rhombohedral Ni$_{3}$SeS (R3), SL with (m, n) = (1, 1)
functional: PET-OMat-S (machine-learned potential)
θ$_{D}$ from the mean sound velocity: 362.9 K